Task: estimate the GGA-PBEsol result for the (010) facet of HfTa2C3 [Immm] (4.5-Å-thick slab).
Answer: mean nearest-neighbor separation 2.163 Å, slab thickness d between the centres of the outermost atoms 2.318 Å and minimum interatomic distance 2.126 Å

Q: What does r²SCAN give for the (10-10) facet of NbMo2 [P-3m1] (11.6-Å-thick slab)?
A: The mean nearest-neighbor separation is 2.630 Å, the slab thickness d between the centres of the outermost atoms is 9.993 Å and the minimum interatomic distance is 2.518 Å.

Q: What does PBE+D3(BJ) give for a two-dimensional crystal of 2H-SnS2 [P-3m1] (2 layers thick)?
A: The mean nearest-neighbor separation is 2.587 Å, the distance between the outermost atomic planes is 8.786 Å and the average layer-to-layer distance is 5.818 Å.

Q: What does GGA-PBE give for a two-dimensional crystal of Sb4P3I3?
A: The mean nearest-neighbor separation is 2.747 Å, the distance between the outermost atomic planes is 6.489 Å, the unit-cell edge length a is 4.092 Å, the lattice parameter b is 9.549 Å and the average distance between Sb and its 3 nearest neighbours is 2.712 Å.

Q: What does GGA-PBEsol give for the (11-20) facet of RhCo [R-3m] (7.8-Å-thick slab)?
A: The mean nearest-neighbor separation is 2.449 Å, the slab thickness d between the centres of the outermost atoms is 6.418 Å and the minimum interatomic distance is 2.372 Å.

Task: estimate the GGA-PBEsol result for the (110) facet of ZrTi2N3 [I4/mmm] (8.7-Å-thick slab).
Answer: mean nearest-neighbor separation 2.050 Å, slab thickness d between the centres of the outermost atoms 6.746 Å and minimum interatomic distance 1.965 Å

Q: What does r²SCAN give for the (110) facet of Nb2TaCN2 [I4mm] (8.8-Å-thick slab)?
A: The mean nearest-neighbor separation is 2.139 Å, the slab thickness d between the centres of the outermost atoms is 7.213 Å and the minimum interatomic distance is 2.095 Å.

Task: estimate the GGA-PBE result for the (10-10) facet of Li5Bi [R32] (4.5-Å-thick slab).
Answer: mean nearest-neighbor separation 2.776 Å, slab thickness d between the centres of the outermost atoms 4.738 Å and minimum interatomic distance 2.675 Å

Q: What does GGA-PBEsol give for the (010) facet of ordered W0.5Mo0.5Si2 [P21/m] (6.8-Å-thick slab)?
A: The mean nearest-neighbor separation is 2.547 Å, the slab thickness d between the centres of the outermost atoms is 4.577 Å and the minimum interatomic distance is 2.510 Å.

Q: What does PBE+D3(BJ) give for a sheet of WMoS3Se [Pm] (1 layer)?
A: The mean nearest-neighbor separation is 2.425 Å, the distance between the outermost atomic planes is 3.302 Å, the unit-cell edge length a is 3.185 Å and the lattice parameter b is 5.516 Å.

Task: estimate the PBE+D3(BJ) result for a two-dimensional crystal of TaVS5 [Pmm2] (1 layer thick).
Answer: mean nearest-neighbor separation 2.235 Å, distance between the outermost atomic planes 6.205 Å, unit-cell edge length a 4.237 Å and lattice parameter b 4.721 Å

Task: estimate the PBE+D3(BJ) result for a two-dimensional crystal of In3Ga3Se4Te2 [Cm] (2 layers thick).
Answer: mean nearest-neighbor separation 2.568 Å, distance between the outermost atomic planes 13.65 Å and average layer-to-layer distance 8.270 Å

Task: estimate the PBE+D3(BJ) result for a two-dimensional crystal of ordered W0.75Mo0.25S0.25Te1.75 [Pm] (1 layer thick).
Answer: mean nearest-neighbor separation 2.679 Å, distance between the outermost atomic planes 10.62 Å, unit-cell edge length a 3.423 Å and lattice parameter b 6.166 Å

Q: What does PBE+D3(BJ) give for a two-dimensional crystal of TiVSnS6 [Cm] (1 layer thick)?
A: The mean nearest-neighbor separation is 2.403 Å, the distance between the outermost atomic planes is 2.963 Å, the unit-cell edge length a is 3.422 Å and the lattice parameter b is 18.10 Å.

Task: estimate the GGA-PBEsol result for a (0001)-oriented film of Co (around 8 angstroms thick, outermost cobalt swapped out for nickel).
Answer: mean nearest-neighbor separation 2.414 Å, distance between the outermost atomic planes 5.872 Å and minimum distance d_min from a substitution site to any atom in the rest of the slab 2.421 Å

Q: What does DFT-LDA give for the (110) facet of half-Heusler LuPtBi (6.9-Å-thick slab)?
A: The mean nearest-neighbor separation is 2.761 Å, the slab thickness d between the centres of the outermost atoms is 5.069 Å and the minimum interatomic distance is 2.660 Å.

Task: estimate the DFT-LDA result for the (001) facet of Sr2CuO4 [I4/mmm] (6.0-Å-thick slab).
Answer: mean nearest-neighbor separation 2.076 Å, slab thickness d between the centres of the outermost atoms 3.783 Å and minimum interatomic distance 1.891 Å

Task: estimate the PBE+D3(BJ) result for a two-dimensional crystal of BiSbSTe2 [R3m] (2 layers thick).
Answer: mean nearest-neighbor separation 2.924 Å, distance between the outermost atomic planes 16.98 Å and average layer-to-layer distance 9.750 Å

Q: What does GGA-PBE give for the (11-20) facet of ordered CdS0.5Se0.5 [R-3m] (6.0-Å-thick slab)?
A: The mean nearest-neighbor separation is 2.736 Å, the slab thickness d between the centres of the outermost atoms is 4.041 Å and the minimum interatomic distance is 2.691 Å.

Task: estimate the GGA-PBEsol result for the (001) surface of Mg2ZnSi2 [P2/c] (6.7 Å film).
Answer: mean nearest-neighbor separation 2.574 Å, slab thickness d between the centres of the outermost atoms 5.840 Å and minimum interatomic distance 2.467 Å

Task: estimate the PBE+D3(BJ) result for a two-dimensional crystal of γ-GaSe [R3m] (3 layers thick).
Answer: mean nearest-neighbor separation 2.461 Å, distance between the outermost atomic planes 20.68 Å and average layer-to-layer distance 7.937 Å

Q: What does GGA-PBE give for the (010) facet of TiVWN3 [Amm2] (4.3-Å-thick slab)?
A: The mean nearest-neighbor separation is 2.018 Å, the slab thickness d between the centres of the outermost atoms is 2.710 Å and the minimum interatomic distance is 1.922 Å.

Task: estimate the r²SCAN+D3(BJ) result for a sheet of Mo3WS4Se4 [R3m] (1 layer).
Answer: mean nearest-neighbor separation 2.444 Å, distance between the outermost atomic planes 3.220 Å and unit-cell edge length a 6.475 Å

Task: estimate the GGA-PBE result for the (100) surface of rutile VO2 [P42/mnm] (6.9 Å film).
Answer: mean nearest-neighbor separation 1.842 Å, slab thickness d between the centres of the outermost atoms 6.542 Å and minimum interatomic distance 1.788 Å